First-principles data

Crystal & Case & Theory & Remark & Result \\
\hline
0°-aligned WS2/WS2 bilayer (bottom layer AbA, top layer BcB) & compressive normal stress of 8 GPa across the layers, letters run bottom to top, capital letters denote anions & HSE06 on r²SCAN+rVV10 geometries & not checked against measurements & calculated band gap 1.32 eV \\
perovskite SrTiO3 with 2 Y for Ti and 1 O vacancy in 4 formula units & lowest arrangement found, stress-free, space group Pm & HSE06 on r²SCAN+rVV10 geometries & not checked against measurements & calculated band gap 4.14 eV \\
magnesium-doped wurtzite ZnO (16.7% of cation sites) & (0001) film, equibiaxial strain -3%, one SQS realization (Zn40Mg8O48), lowest unconstrained path found for polarization switching in 48 f.u. & HSE06 on r²SCAN+rVV10 geometries & - & calculated band gap (at the transition state) 2.90 eV \\
charge-compensated Gd-doped tetragonal Hf0.5Zr0.5O2 (P42/nmc) with Gd on 6.25% of cation sites and vacancies on 1.56% of O sites & epitaxial constraint: polar phase (111), biaxial strain 0%, orientation of lowest energy for this phase, 1 SQS, Hf15Zr15Gd2O63 & HSE06 on r²SCAN+rVV10 geometries & not checked against measurements; the tetragonal cell is distorted, and is tetragonal only on average; 4f levels left out & calculated band gap (counting any defect levels) 5.52 eV \\
Al-substituted Pbca ZrO2 (6.25% of cation sites) carrying both compensating (1.56%) and uncompensated (3.12%) vacancies on the O sublattice & 0 GPa, Zr30Al2O61 quasirandom supercell, single configuration & r²SCAN & not checked against measurements & calculated band gap (counting any defect levels) 1.41 eV \\
rutile TiO2 with 2 Ga_Ti and 1 V_O per 16-f.u. cell & most stable configuration found, cell and ions fully relaxed, Cm symmetry & DD-PBE0 on r²SCAN+rVV10 geometries & not checked against measurements & calculated band gap 3.28 eV \\
yttrium-doped wurtzite Al0.75Sc0.25N (16.7% of cation sites) & (0001)-oriented film at -3% biaxial strain, single Al28Sc12Y8N48 special quasirandom structure & HSE06 on r²SCAN+rVV10 geometries & this method missed its lab check & calculated band gap (counting any defect levels) 4.28 eV \\
lanthanum-doped wurtzite Al0.67Sc0.33N (16.7% of cation sites) & stress-free, single Al24Sc16La8N48 special quasirandom structure, collective polarization reversal through the hexagonal-BN-like intermediate & HSE06 on r²SCAN+rVV10 geometries & - & calculated band gap (at the transition state) 2.12 eV \\
anatase polymorph of TiO2 with 1 O-site vacancy and substitution of 2 Ti by Gd per 8 formula units & minimum-energy configuration among those examined, symmetry P1, at zero applied stress & DD-PBE0 on r²SCAN+rVV10 geometries & not checked against measurements; the anatase cell is probably only metastable; the anatase cell is partly reconstructed; 4f levels left out & calculated band gap 4.63 eV \\
wurtzite Al0.67Sc0.33N with Ga on 8.33% of the cation sites & (0001) film at +2% biaxial strain, one quasi-random Al28Sc16Ga4N48 cell & HSE06 on r²SCAN+rVV10 geometries & this method missed its lab check & calculated band gap (counting any defect levels) 4.05 eV \\
polar orthorhombic (Pca21) ZrO2 with Ge on 3.12% of the cation sites and uncompensated vacancies on 3.12% of the O sites & stress-free, one quasi-random Zr31GeO62 cell, uniform polarization reversal with oxygen crossing the cation planes, through Pbcm & HSE06 on r²SCAN+rVV10 geometries & - & calculated band gap (at the transition state) 2.93 eV \\
monoclinic HfO2, space group P21/c, doped with chromium (12.5% of cation sites) and containing 3.12% compensating oxygen vacancies & 0 GPa, Hf28Cr4O62 quasirandom supercell, single configuration & LDA & not checked against measurements & calculated band gap (counting any defect levels) 0.34 eV \\
anatase TiO2 with 1 Bi for Ti and 1 F for O in 8 formula units & lowest arrangement found, stress-free, space group Cm & DD-PBE0 on r²SCAN+rVV10 geometries & not checked against measurements; functionals give different space groups & calculated band gap 2.89 eV \\
Te-doped monoclinic Hf0.5Zr0.5O2 (P21/c) with 6.25% of cation sites substituted & 0 GPa, Hf15Zr15Te2O64 quasirandom supercell, single configuration & r²SCAN & not checked against measurements & calculated band gap (counting any defect levels) 3.59 eV \\
P42/nmc-phase ZrO2 whose cation sites are 3.12% Ta and whose anion sites are 1.56% N & 0 GPa, Zr31TaO63N quasirandom supercell, single configuration & HSE & not checked against measurements & calculated band gap (counting any defect levels) 5.15 eV \\
polar orthorhombic (Pca21) ZrO2 with Ni on 9.38% of the cation sites and compensating vacancies on 4.69% of the O sites & cell relaxed to zero stress, single Zr29Ni3O61 SQS, all units switched together via the tetragonal structure & HSE06 on r²SCAN+rVV10 geometries & - & calculated band gap (at the transition state) 4.40 eV \\
(Al + Ta)-doped rutile TiO2 (8-f.u. cell, Ti sites substituted with 1 Al and 1 Ta) & most stable configuration found, (101)-oriented film pseudomorphic on IrO2, P1 symmetry & HSE06 on r²SCAN+rVV10 geometries & not checked against measurements; for one orientation of the dopants & calculated band gap 3.61 eV \\
180° domain wall of (100) orientation in Hf0.5Zr0.5O2 in its polar orthorhombic Pca2_1 structure & with the tetragonal pattern kept and the polar layers in register, cations ordered in planes that alternate along c, at +1% biaxial strain across the polar axis & HSE06 on r²SCAN+rVV10 geometries & not checked against measurements & calculated band gap (of a single domain, on the supercell's k-mesh) 5.60 eV; calculated band gap (with the walls, on the supercell's k-mesh) 5.34 eV; valence band edge relative to a single domain's 0.16 eV; conduction band edge relative to a single domain's -0.10 eV \\
polar orthorhombic (Pca21) ZrO2 with Sr on 6.25% of the cation sites and compensating vacancies on 3.12% of the O sites & cell relaxed to zero stress, single Zr30Sr2O62 SQS, lowest-energy polarization inversion path found with no imposed uniformity, 32 f.u. & HSE06 on r²SCAN+rVV10 geometries & - & calculated band gap (at the transition state) 5.19 eV \\
rutile TiO2 with 2 Al_Ti and 1 V_O per 8-f.u. cell & lowest-energy arrangement considered, -1% biaxial epitaxial strain, (110) film, space group Cm, No. 8 & DD-PBE0 on r²SCAN+rVV10 geometries & not checked against measurements & calculated band gap 3.81 eV \\
perovskite (SrTiO3)_4 containing 1 Ti-site Mg and 2 Sr-site La & minimum-energy configuration among those examined, symmetry P1, at zero applied stress & DD-PBE0 on r²SCAN+rVV10 geometries & not checked against measurements & calculated band gap 3.75 eV \\
La+Ta co-substituted ZrO2 with the tetragonal P42/nmc structure (cation-site fractions: 12.5% La, 12.5% Ta) & 0 GPa, Zr24La4Ta4O64 quasirandom supercell, single configuration & HSE06 on r²SCAN+rVV10 geometries & not checked against measurements & calculated band gap (counting any defect levels) 5.35 eV \\
polar orthorhombic (Pca21) HfO2 with Ca on 3.12% of the cation sites and compensating vacancies on 1.56% of the O sites & (001) film at +2% biaxial strain, one quasi-random Hf31CaO63 cell & HSE06 on r²SCAN+rVV10 geometries & not checked against measurements & calculated band gap (counting any defect levels) 5.17 eV \\
rutile TiO2 with 1 Ti replaced by Be and 2 interstitial hydrogen in a supercell of 8 formula units & minimum-energy configuration among those examined, symmetry P1, at zero applied stress & GGA-PBEsol & not checked against measurements; the rutile cell is partly reconstructed & calculated band gap 2.27 eV \\